formula & case & method & remark & Bader charge of the Cu atom [e] & total Bader charge of the ligands [e] & outward displacement of the Cu atom [Å] & length of the Cu atom's shortest bond to the surface [Å] & number of the Cu atom's remaining bonds to the surface \\
\hline
(111)-oriented CuO with a clean surface & top Cu atom (originally bonded to 3 O) carrying 2 Cl and 1 PMe3 (the surface has 2 H on its O atoms), 1.39 nm² cell & r2SCAN+rVV10 & a state may be metastable; r2SCAN+rVV10 distorts this crystal's cell & 0.70 & -0.82 & 1.69 & 2.00 & 1 \\